Task: estimate the ωB97M-V//ωB97X-D3(BJ) result for dissociative electron attachment to gas-phase GeH$_{3}$ yielding H⁻ and GeH$_{2}$ (remark: not checked against measurements).
Answer: 0 K thermochemical threshold energy 1.60 eV

Task: estimate the r²SCAN result for an In atom (with a share of the trapped electrons; neighbours O at 2.05, 2.18, 2.25, 2.29 and 2.35 Å; nearest metal In at 2.99 Å; 1.94 Å from the defect) at an O vacancy (charge 0; the missing O was bonded to 3 In and 1 Zn; nearest metals In at 1.9 Å, In at 2.2 Å, Zn at 2.3 Å, In at 2.3 Å and Zn at 3.2 Å) in amorphous In-Ga-Zn oxide (In:Ga:Zn = 4:2:3) (remark: a learned potential made the glass; it may ionize in a larger cell).
Answer: change in atomic-sphere s occupancy Δn$_{s}$ (same atom, with the defect minus without) 0.09

Q: What does harmonic transition-state theory on optB88-vdW//rev-vdW-DF2 give for the reaction Al(CH3)2* + RhCl(CO)2* → Al(CH3)2Cl* + Rh(CO)2* on Al/Rh-terminated RhAl(110) (remark: the same calculation in rev-vdW-DF2 missed its lab check on barriers)?
A: The log10 of the forward rate constant in site⁻¹ s⁻¹ at 200 °C and unit coverages is 13.0, the log10 of the forward rate constant in site⁻¹ s⁻¹ at 300 °C and unit coverages is 13.1, the log10 of the forward rate constant in site⁻¹ s⁻¹ at 400 °C and unit coverages is 13.1 and the log10 of the backward rate constant in site⁻¹ s⁻¹ at 300 °C and unit coverages is 5.7.

Task: estimate the r2SCAN on r2SCAN+rVV10 geometries result for a surface O atom (bonded to H and Si, and to Hf of the adsorbate; donating an H bond to O; 0.8 Å below the adsorbate-free surface's top heavy atom) beside the adsorbed product of the step O-H* + HfCl4 → O-HfCl3* + HCl on a-SiO$_{2}$ functionalized with OH at 4.1 groups/nm² (coverage 0.69 × 10¹⁴ cm⁻²) (remark: one small patch, and a learned potential made the glass; the surface is metastable, as it has a lower form; the product may have lower forms).
Answer: ground-state partial charge on O from Bader analysis -1.45 e and atoms-in-molecules (AIM) charge on O with the core vacancy present and its charge counted -0.93 e

Q: What does HSE give for niobium at the molybdenum position in 2H-molybdenum disulfide [P6$_{3}$/mmc, #194] (using elemental reference phases for the atomic chemical potentials) (remark: a hybrid suits this metal reservoir poorly; not checked against measurements)?
A: The defect formation enthalpy with the Fermi energy at midgap is -1.34 eV, the equilibrium charge state for a mid-gap Fermi level is -1 e, the formation energy (charge 0, Fermi level at VBM) is -0.74 eV and the formation energy (charge -1, Fermi level at VBM) is -0.61 eV.

Q: What does RPBE give for a single Cu adatom on the Ta(110) surface whose outermost layer is one-quarter Zr (remark: not checked against measurements; the added element's arrangement is assumed)?
A: The ΔE$_{hop}$, easy direction is 0.604 eV.

Task: estimate the optB88-vdW//rev-vdW-DF2 result for SiH$_{2}$Cl$_{2}$ adsorbed on the Co/Si-terminated CoSi(100) surface (remark: the same calculation in rev-vdW-DF2 missed its lab check on binding energies; some starts fell apart, so it may be short-lived).
Answer: harmonic free energy of adsorption at 10 Pa and 200 °C -0.33 eV, harmonic free energy of adsorption at 10 Pa and 300 °C -0.07 eV and harmonic free energy of adsorption at 10 Pa and 400 °C 0.18 eV

Task: estimate the r2SCAN + a Boltzmann size-effect model result for fcc aluminum ((001) surface orientation, [110] transport direction, no grain boundaries, purely diffuse surface scattering).
Answer: resistivity at 295 K for a film thickness of 5 nm 7.88 micro-ohm cm, resistivity at 295 K for a film thickness of 10 nm 5.29 micro-ohm cm and resistivity at 295 K for a film thickness of 20 nm 3.79 micro-ohm cm